Compound  Case  Functional  Remark  Standard ΔG at 25 °C [kJ mol⁻¹]
the aqueous conversion of [Co(C2H7NO)(H2O)4]²⁺ (octahedral, quartet, ligand bound by 1 alcohol OH and 1 amine N, protonated at coordinated alcohol O) to [Co(C2H7NO)(H2O)3]²⁺ (trigonal bipyramidal, quartet, ligand bound by 1 alcohol OH and 1 amine N, protonated at coordinated alcohol O)  balanced by liquid water; ligand, in any protonation state: ethanolamine  LC-ωPBE-D3(BJ)/SMD//B3LYP-D4 with no outer waters  not checked against measurements  15.4
aqueous conversion of [In(C5H7NO4)(H2O)3]⁺ (distorted octahedral, singlet, ligand bound by 1 amine N and 2 carboxyl O) to [In(C5H8NO4)(OH)(H2O)3]⁺ (trigonal bipyramidal, singlet, ligand bound by 1 carboxyl O, protonated at amine N)  balanced by liquid water; ligand, in any protonation state: L-glutamate  LC-ωPBE-D3(BJ)/SMD//B3LYP-D4 with no outer waters  not checked against measurements  28.0
the aqueous conversion of [MoO(OH)2(H2O)3]⁺ (distorted octahedral, doublet) to [MoO(OH)2(H2O)2]⁺ (square pyramidal, doublet)  balanced by liquid water  PBE0-D3(BJ)/SMD//B3LYP-D4 with no outer waters  not checked against measurements  6.5
aqueous conversion of [Hf(HPO4)(H2O)6]²⁺ (dodecahedral, singlet, ligand bound by 2 phosphoryl O, protonated at phosphoryl O) to [Hf(HPO4)(H2O)7]²⁺ (tricapped trigonal prismatic, singlet, ligand bound by 2 phosphoryl O, protonated at phosphoryl O)  balanced by liquid water; ligand, in any protonation state: phosphate  ωB97M-V/SMD//B3LYP-D4 with no outer waters  not checked against measurements  28.8
aqueous conversion of [Co(C2H3N3)(H2O)5]²⁺ (octahedral, quartet, ligand bound by 1 ring N, protonated at ring N) to [Co(C2H3N3)(H2O)4]²⁺ (trigonal bipyramidal, quartet, ligand bound by 1 ring N, protonated at ring N)  balanced by liquid water; ligand, in any protonation state: 1,2,3-triazole  LC-ωPBE-D3(BJ)/SMD//B3LYP-D4 with no outer waters  not checked against measurements  14.4
the aqueous conversion of [CdF2(OH)(H2O)]⁻ (distorted tetrahedral, singlet) to [CdF2(OH)]⁻ (trigonal planar, singlet)  balanced by liquid water  LC-ωPBE-D3(BJ)/SMD//B3LYP-D4 with no outer waters  not checked against measurements  6.8
aqueous conversion of [GeCl(H2O)2]⁺ (trigonal pyramidal, singlet) to [GeCl(H2O)4]⁺ (square pyramidal, singlet)  liquid water as the balancing species  ωB97M-V/SMD//B3LYP-D4 with no outer waters  not checked against measurements  21.4
aqueous conversion of [In(C2H3N3)(H2O)5]³⁺ (octahedral, singlet, ligand bound by 1 ring N, protonated at ring N) to [In(C2H3N3)(H2O)6]³⁺ (pentagonal bipyramidal, singlet, ligand bound by 1 ring N, protonated at ring N)  balanced by liquid water; ligand, in any protonation state: 1,2,3-triazole  PBE0-D3(BJ)/SMD//B3LYP-D4 with no outer waters  not checked against measurements  23.1
aqueous conversion of [Sr(C2H6O7P2)(H2O)5] (square antiprismatic, singlet, ligand bound by 1 alcohol OH and 2 phosphoryl O, protonated at coordinated alcohol O and phosphoryl O ×2) to [Sr(C2H6O7P2)(H2O)6] (dodecahedral, singlet, ligand bound by 1 alcohol OH and 1 phosphoryl O, protonated at coordinated alcohol O and phosphoryl O ×2)  balanced by liquid water; ligand, in any protonation state: 1-hydroxyethane-1,1-diphosphonate  r2SCAN-D4/SMD//B3LYP-D4 with no outer waters  not checked against measurements  13.2
the aqueous conversion of [Zr(C2O4)(H2O)6]²⁺ (dodecahedral, singlet, ligand bound by 2 carboxyl O) to [Zr(C2O4)(H2O)7]²⁺ (capped square antiprismatic, singlet, ligand bound by 2 carboxyl O)  balanced by liquid water; ligand, in any protonation state: oxalate  ωB97M-V/SMD//B3LYP-D4 with no outer waters  not checked against measurements  32.0
aqueous conversion of [Zn(C6H4O2)(H2O)4] (octahedral, singlet, ligand bound by 2 phenolic O) to [Zn(C6H4O2)(H2O)3] (trigonal bipyramidal, singlet, ligand bound by 2 phenolic O)  balanced by liquid water; ligand, in any protonation state: catecholate  LC-ωPBE-D3(BJ)/SMD//B3LYP-D4 with no outer waters  not checked against measurements  -11.0
aqueous conversion of [Ti(C2H5NO2)(OH)3(H2O)2]⁺ (distorted octahedral, singlet, ligand bound by 1 carboxyl O, protonated at amine N) to [Ti(C2H4NO2)(OH)2(H2O)2]⁺ (octahedral, singlet, ligand bound by 1 amine N and 1 carboxyl O)  balanced by liquid water; ligand, in any protonation state: glycinate  r2SCAN-D4/SMD//B3LYP-D4 with no outer waters  not checked against measurements  10.0
the aqueous conversion of [Bi(H2PO4)(OH)(H2O)4]⁺ (pentagonal pyramidal, singlet, ligand bound by 1 phosphoryl O, protonated at phosphoryl O ×2) to [Bi(H2PO4)(OH)(H2O)3]⁺ (square pyramidal, singlet, ligand bound by 1 phosphoryl O, protonated at phosphoryl O ×2)  balanced by liquid water; ligand, in any protonation state: phosphate  ωB97M-V/SMD//B3LYP-D4 with no outer waters  not checked against measurements  0.1
aqueous conversion of [Fe(C2H3O2)(H2O)5]⁺ (octahedral, quintet, ligand bound by 1 carboxyl O) to [Fe(C2H3O2)(H2O)4]⁺ (octahedral, quintet, ligand bound by 2 carboxyl O)  balanced by liquid water; ligand, in any protonation state: acetate  LC-ωPBE-D3(BJ)/SMD//B3LYP-D4 with no outer waters  not checked against measurements  -4.0
aqueous conversion of [Ce(C2H3O2)(H2O)7]²⁺ (tricapped trigonal prismatic, doublet, ligand bound by 2 carboxyl O) to [Ce(C2H3O2)(H2O)8]²⁺ (capped square antiprismatic, doublet, ligand bound by 1 carboxyl O)  balanced by liquid water; ligand, in any protonation state: acetate  r2SCAN-D4/SMD//B3LYP-D4 with no outer waters  not checked against measurements; Ce's f orbital was held fixed, which can move it by several kJ/mol  -1.5
aqueous conversion of [Ce(H3SiO4)(OH)(H2O)6]⁺ (square antiprismatic, doublet, ligand bound by 1 O, protonated at O ×3) to [Ce(H3SiO4)(OH)(H2O)5]⁺ (capped trigonal prismatic, doublet, ligand bound by 1 O, protonated at O ×3)  balanced by liquid water; ligand, in any protonation state: silicate  ωB97M-V/SMD//B3LYP-D4 with no outer waters  not checked against measurements  7.4
aqueous conversion of [CeCl(OH)(H2O)6]²⁺ (dodecahedral, singlet) to [CeCl(OH)(H2O)5]²⁺ (capped trigonal prismatic, singlet)  liquid water as the balancing species  ωB97M-V/SMD//B3LYP-D4 with no outer waters  not checked against measurements  7.4
aqueous conversion of [Mg(H2PO4)(H2O)5]⁺ (octahedral, singlet, ligand bound by 1 phosphoryl O, protonated at phosphoryl O ×2) to [Mg(H2PO4)(H2O)4]⁺ (trigonal bipyramidal, singlet, ligand bound by 1 phosphoryl O, protonated at phosphoryl O ×2)  balanced by liquid water; ligand, in any protonation state: phosphate  ωB97M-V/SMD//B3LYP-D4 with no outer waters  not checked against measurements  13.4
aqueous conversion of [Ce(C2H4NO2)(H2O)7]²⁺ (tricapped trigonal prismatic, doublet, ligand bound by 2 carboxyl O) to [Ce(C2H4NO2)(H2O)7]²⁺ (square antiprismatic, doublet, ligand bound by 1 carboxyl O)  ligand, in any protonation state: glycinate  PBE0-D3(BJ)/SMD//B3LYP-D4 with no outer waters  not checked against measurements  -9.3
aqueous conversion of [In(C4H4O6)(H2O)4]⁺ (octahedral, singlet, ligand bound by 1 alcohol O and 1 carboxyl O, protonated at alcohol O and carboxyl O) to [In(C4H5O6)(OH)(H2O)4]⁺ (octahedral, singlet, ligand bound by 1 carboxyl O, protonated at alcohol O ×2 and carboxyl O)  balanced by liquid water; ligand, in any protonation state: L-tartrate  ωB97M-V/SMD//B3LYP-D4 with 12 explicit outer waters and a learned potential's vibrations  not checked against measurements; unsure by about 10 kJ/mol  18.0
aqueous conversion of [CeF3(OH)]⁻ (tetrahedral, doublet) to [CeF3(OH)(H2O)]⁻ (trigonal bipyramidal, doublet)  liquid water as the balancing species  LC-ωPBE-D3(BJ)/SMD//B3LYP-D4 with no outer waters  not checked against measurements  7.2
aqueous conversion of [NbO(NH2OH)(OH)3(H2O)] (octahedral, singlet, ligand bound by 1 O on N, protonated at amine N) to [NbO(NH2O)(OH)2(H2O)2] (pentagonal bipyramidal, singlet, ligand bound by 1 O on N and 1 amine N)  balanced by liquid water; ligand, in any protonation state: hydroxylamine  ωB97M-V/SMD//B3LYP-D4 with 12 explicit outer waters and a learned potential's vibrations  not checked against measurements; unsure by about 10 kJ/mol  2.0
aqueous conversion of [TiO(H2PO4)(H2O)4]⁺ (distorted octahedral, singlet, ligand bound by 1 phosphoryl O, protonated at phosphoryl O ×2) to [TiO(H2PO4)(H2O)3]⁺ (square pyramidal, singlet, ligand bound by 1 phosphoryl O, protonated at phosphoryl O ×2)  balanced by liquid water; ligand, in any protonation state: phosphate  r2SCAN-D4/SMD//B3LYP-D4 with no outer waters  not checked against measurements  8.1
aqueous conversion of [Fe(C2H4NO2)2(H2O)2]⁺ (octahedral, sextet, ligand bound by 2 amine N and 2 carboxyl O) to [Fe(C2H4NO2)(C2H5NO2)(OH)(H2O)2]⁺ (octahedral, sextet, ligand bound by 1 amine N and 2 carboxyl O, protonated at amine N)  balanced by liquid water; ligand, in any protonation state: glycinate  r2SCAN-D4/SMD//B3LYP-D4 with no outer waters  not checked against measurements  2.6
the aqueous conversion of [CeCl2(H2O)7]⁺ (capped square antiprismatic, doublet) to [CeCl2(H2O)5]⁺ (capped trigonal prismatic, doublet)  balanced by liquid water  ωB97M-V/SMD//B3LYP-D4 with no outer waters  not checked against measurements  6.8
aqueous conversion of [Si(H2SiO4)(H3SiO4)(OH)2]⁻ (tetrahedral, singlet, ligand bound by 2 O, protonated at O ×5) to [Si(H3SiO4)2(OH)3]⁻ (trigonal bipyramidal, singlet, ligand bound by 2 O, protonated at O ×6)  balanced by liquid water; ligand, in any protonation state: silicate  r2SCAN-D4/SMD//B3LYP-D4 with no outer waters  not checked against measurements  35.1
aqueous conversion of [MoO3Cl]⁻ (tetrahedral, singlet) to [MoO2Cl(OH)2]⁻ (trigonal bipyramidal, singlet)  liquid water as the balancing species  r2SCAN-D4/SMD//B3LYP-D4 with no outer waters  not checked against measurements  16.5
aqueous conversion of [Co(OH)(H2O)5]⁺ (octahedral, quartet) to [Co(OH)(H2O)4]⁺ (trigonal bipyramidal, quartet)  liquid water as the balancing species  ωB97M-V/SMD//B3LYP-D4 with no outer waters  not checked against measurements  5.8
[Sc(OH)₃(H₂O)₃](aq) (distorted Oh, singlet) → [Sc(OH)₃(H₂O)₂](aq) (TBP, singlet)  liquid water as the balancing species  ωB97M-V/SMD//B3LYP-D4 with no outer waters  not checked against measurements  12.7
aqueous conversion of [Ni(NO3)(OH)(H2O)4] (octahedral, triplet, ligand bound by 1 O) to [Ni(NO3)(OH)(H2O)3] (octahedral, triplet, ligand bound by 2 O)  balanced by liquid water; ligand, in any protonation state: nitrate  LC-ωPBE-D3(BJ)/SMD//B3LYP-D4 with no outer waters  not checked against measurements  -8.1
aqueous conversion of [VO(C3H2O4)(OH)(H2O)2] (distorted octahedral, singlet, ligand bound by 2 carboxyl O) to [VO2(C3H3O4)(H2O)] (trigonal bipyramidal, singlet, ligand bound by 2 carboxyl O, protonated at carboxyl O)  balanced by liquid water; ligand, in any protonation state: malonate  r2SCAN-D4/SMD//B3LYP-D4 with no outer waters  not checked against measurements  9.5
aqueous conversion of [Mn(HO2)3(H2O)3]⁻ (distorted octahedral, sextet, ligand bound by 2 O and 1 OH, protonated at O ×2 and coordinated O) to [Mn(HO2)3(H2O)2]⁻ (trigonal bipyramidal, sextet, ligand bound by 3 O, protonated at O ×3)  balanced by liquid water; ligand, in any protonation state: peroxide  PBE0-D3(BJ)/SMD//B3LYP-D4 with no outer waters  not checked against measurements  -10.6